With r²SCAN molecular dynamics, we obtain for the recoil ejection of O from the surface of rearranged form of α-cristobalite SiO2(101) with NH2 (kick along the outward normal to the O atom, which has 2 O-Si bonds to the surface and lies 2.29 Å below the highest atom, 1.63 nm² cell at 0 K, one trajectory after a recoil of 12.33 eV) a magnetization integrated over the atomic spheres of the O at 4.52 fs of 0.00 μ_B, a magnetization integrated over the atomic spheres of the O at 9.71 fs of 0.00 μ_B, a magnetization integrated over the atomic spheres of the O at 15.21 fs of 0.35 μ_B, a magnetization integrated over the atomic spheres of the O at 23.78 fs of 1.14 μ_B, a magnetization integrated over the atomic spheres of the O at 34.28 fs of 1.33 μ_B and a magnetization integrated over the atomic spheres of the O at 44.78 fs of 1.41 μ_B.